Simulation summary

According to RPBE + defect scattering theory, V$_{Ti}$ in orthorhombic Al$_{2}$Ti in Cmmm, no. 65 (with lattice parameters ordered a < b) (remark: not checked against measurements) has a residual resistivity in the dilute limit (averaged over directions) of 48.1 μΩ cm per at.%.
At the r²SCAN+rVV10//rev-vdW-DF2 level, the reaction cyclo[C(CH3)CH2CH2CHCH]* → MeCpH* + H* on Ru(0001) (MeCpH: 1-methylcyclopentadiene) (remark: not checked against measurements) shows a reaction energy (each species adsorbed separately) of -0.51 eV.
According to r²SCAN, a single interstitial Rh atom in a-Ta$_{4}$N (starting positions at the largest voids, after relaxation, mean over sites) (remark: a learned potential made the glass) has a Bader charge of Rh (at the easiest hop's saddle) of -1.46 e, a Bader volume of Rh (at the easiest hop's saddle) of 20.7 Å³, a magnetic moment of Rh (at the easiest hop's saddle) of 0.0 μB and a distance from Rh to its nearest atom (at the easiest hop's saddle) of 2.44 Å.
At the HSE06+rVV10 on r²SCAN+rVV10 geometries level, single Sb atom on a pristine 2D GaS sheet, one monolayer thick and freestanding (relaxed adsorbed position, 64 atoms per periodic cell of the sheet) shows a highest filled level relative to the vacuum (on the atom's side) of -5.89 eV and a lowest empty level relative to the vacuum (on the atom's side) of -3.65 eV.
According to r²SCAN, diffusion of the Mo self-interstitial along the coincidence interface of tetragonal MoSi2(110) with N-terminated WC-type TaN(0001) (4:9 heterointerface supercell, azimuthal angle 0.1°, misfit strain of 2.8% and 2.5% accommodated in TaN) (remark: this method missed its lab check; an idealized interface; not relaxed in its magnetic state) has a segregation energy from the same defect in bulk MoSi2 (negative if bound) of -8.60 eV.
According to HSE06 (partly with r²SCAN force constants) + T-matrix and Boltzmann transport, Na$_{Si}$ in 3C-silicon carbide (charge state 0, 3 unpaired spins, defect concentration 1e20 cm⁻³, at 300 K in the relaxation time approximation) (remark: the same calculation in r2SCAN missed its lab check; leaves out scattering by the defect's spin or reorientation; may not be converged in the phonon mesh; the change in the bonds probably reaches beyond the atoms calculated; from a small supercell, whose images affect the defect strongly) has a phonon frequency (below which 50% of the heat is carried) of 2.1 THz and a phonon mean free path (below which 50% of the heat is carried) of 2300 nm.
According to r²SCAN+rVV10, bis(ethylcyclopentadienyl)ruthenium adsorbed on a full inhibitor layer of 1,3-dimethylimidazol-2-ylidene (bound by IMe → C5H7N2* + ½ H2; 3.4 per nm²) on bare Cu(111) (1.48 nm² cell) (remark: not checked against measurements) has a molecular adsorption energy (negative if bound) of -0.73 eV.
At the rev-vdW-DF2 level, the reaction SiF4* → SiF3* + F* on Co/Si-terminated CoSi(100) (remark: not checked against measurements) shows a reaction energy (each species adsorbed separately) of -0.64 eV.
At the LAK + Boltzmann transport with a constant mean free path level, tetragonal HfNi$_{4}$P$_{2}$ in P4$_{2}$/mnm, no. 136 (at the r2SCAN equilibrium geometry) (remark: the same calculation in r2SCAN missed its lab check) shows an ordinary weak-field Hall coefficient at 295 K (negative if electron-like) (field along a) of 0.704 ×10⁻¹⁰ m³/C, an ordinary weak-field Hall coefficient at 295 K (negative if electron-like) (field along c) of 1.04 ×10⁻¹⁰ m³/C and an ordinary weak-field Hall coefficient at 295 K (negative if electron-like) (averaged over directions) of 0.815 ×10⁻¹⁰ m³/C.
According to PBEsol ΔSCF on r²SCAN+rVV10 geometries, a C atom (in C4H11O2Si; bonded to 3 H and C) of the adsorbed product of the step O-Si(nPr)(OMe)2* + H2O → O-Si(nPr)(OH)(OMe)* + MeOH (earlier: Si(nPr)(OMe)3 binds at O-H and loses OMe as MeOH) on amorphous SiO2 with 4.1 OH per nm² (coverage 0.69 per nm²) (remark: not checked against measurements; one small patch, and a learned potential made the glass; the surface is metastable, as it has a lower form; the product may have lower forms) has a core-level C 1s binding-energy shift (relative to C bonded to 3 H and C in gaseous Si(nPr)(OMe)3) of -0.70 eV.
According to r²SCAN+rVV10//rev-vdW-DF2, the Rh(CH$_{3}$)(PF$_{3}$)$_{2}$* fragmentation step giving Rh(PF$_{3}$)$_{2}$* + CH$_{3}$* on an Rh(211) slab (remark: this method puts whole depositions too far uphill; the slab's lower magnetic state isn't used) has a reaction energy (each species adsorbed separately) of -0.65 eV.
According to r²SCAN with semicore states, a Zn atom (bonded to 4 O at 1.92 to 2.11 Å) in amorphous indium gallium zinc oxide with an atomic ratio of In:Ga:Zn = 3:1:1 (non-defective cell, melt-quench realization 3) (remark: such values missed their lab check; a learned potential made the glass) has a quadrupole coupling C_Q of ⁶⁷Zn of -31.5 MHz.
According to ωB97M(2)//PBE0-D3(BJ), the gas-phase reaction Sn(MeCp)2 → Sn(MeCp) + MeCp (remark: not checked against measurements) has a bond dissociation enthalpy at 298 K of 274.7 kJ/mol.
At the r²SCAN+rVV10 level, one Ga atom on a free-standing 1H-MoS$_{2}$ sheet with a MoS3 vacancy complex cut from the top side, three S neighbours of the missing Mo being absent (adsorbed from above) shows a Bader charge of Ga of 0.48 e, a Hirshfeld moment of Ga of 0.05 μB, a net spin moment of 1 μB, a shortest Ga-S distance of 2.69 Å and a shortest Ga-Mo distance of 2.99 Å.
According to LDA on r²SCAN+rVV10 geometries, a freestanding (100)-oriented HfO$_{2}$ thin film 6 cation layers thick, cut from the ferroelectric orthorhombic Pca2_1 phase (polar axis c, 1×2 cell, bare, doped with 1 Si for Hf per 51 Å² cell, dopants in the middle layers) (remark: not checked against measurements; includes the doped film's leaving its phase) has a solution energy (taking up α-cristobalite and giving off monoclinic HfO2) of 0.330 eV per Si and a magnitude of the change on doping in the vacuum-level step of 0.08 eV.
According to GGA-PBEsol, the fcc Cu(111) / 7 atomic planes of Ti-terminated rock-salt TiN(111) / fcc Cu(111) junction (listed from the bottom up, matched at 13:9:13 surface cells, strained by up to 1%, each crystal's close-packed rows turned from the last one's by 14° then 14°, the two leads aligned) (remark: the same calculation in r2SCAN missed its lab check; an idealized interface) has a work of adhesion (between the TiN and the upper Cu) of 3.89 J/m².